Computed values

clean W(110), MoO2Cl2 adsorbed on a full inhibitor layer of dichlorodimethylsilane (bound by SiMe2Cl2 → SiC2H6* + 2 Cl*; 2.0 per nm²), 1.48 nm² cell, gas at 10 Pa / transition-state theory on optB88-vdW//r2SCAN+rVV10 (remark: not checked against measurements; the inhibitors move aside, over an unknown barrier; with estimated vibrations) / base-10 logarithm of the equilibrium fractional coverage of the intact adsorbate at 400 °C, without reactions 0.0
hydrogen-terminated 4H-SiC(0001) surface with one H bonded to each topmost Si, reaction Si-H* + Ru(EtCp)2 → Si-Ru(EtCp)* + EtCpH (Ru(EtCp)2 = bis(ethylcyclopentadienyl)ruthenium), 0.98 nm² cell / optB88-vdW//r2SCAN+rVV10 (remark: r2SCAN+rVV10 missed its lab check on barriers; a lower path may exist; on the hexagonally stacked one of this polytype's two terraces; the saddle covers only part of the step; the saddle may be that of another motion) / transition-state energy relative to the separated reactants 2.34 eV
c-Si, indium–tellurium complex (InSi–TeSi), charge +1, atom: Te with 3 Si at 2.59 Å and 1 In at 2.85 Å, part of the defect / HSE06 ΔSCF on r2SCAN geometries (remark: such values missed their lab check, which had only other elements; one k-point can split like atoms by about 0.3 eV) / Te 3d BE shift referenced to the tellurium-on-silicon defect with charge +2 -0.69 eV
gas-phase reaction Ge(mmp)2 → Ge(mmp) + mmp, mmp: 1-methoxy-2-methyl-2-propoxo / r2SCAN-D4//PBE0-D3(BJ) (remark: not checked against measurements) / BDE at 298 K 376.3 kJ/mol
gaseous Zr(NCO)4⁻, doublet, anion of: tetrakis(isocyanato)zirconium / ωB97X-D3(BJ) / centre-to-ligand Zr–N distance 2.122 Å / smallest ∠(N–Zr–N) 100 ° / widest N–Zr–N angle 131 °
unsupported (100) nanosheet comprising 7 cationic layers of t-HfO₂ (P42/nmc), indexed on a 3.6 × 3.6 × 5.2 Å cell, bare / r2SCAN+rVV10 (remark: not checked against measurements) / σ_surf along the 5.16 Å cell vector (tension-positive convention) -2.61 N/m / surface stress f⊥ (perpendicular to the 5.16 Å cell edge, positive for tension) 8.11 N/m / shear surface stress along the 5.16 Å cell edge (absolute value) 0.03 N/m
clean Pt(111), tricarbonyl(trimethylenemethane)ruthenium adsorbed on a full inhibitor layer of aniline (bound by aniline → aniline*; 1.8 per nm²), 1.67 nm² cell / r2SCAN+rVV10 (remark: it binds more strongly between the inhibitors) / nearest-neighbor distance from the molecule's H to surface Pt 2.77 Å / h(Ru) of the precursor above the uppermost heavy atom of the unperturbed layer 2.3 Å / net Bader charge of the adsorbed molecule -0.04 e
gas-phase dissociative ionization e⁻ + NHtBu → (CH3)2CNH⁺ + CH3 + 2 e⁻, parent molecule: tert-butylaminyl radical / r2SCAN-D4//ωB97X-D3(BJ) (remark: not checked against measurements) / 0 K thermochemical threshold energy 9.34 eV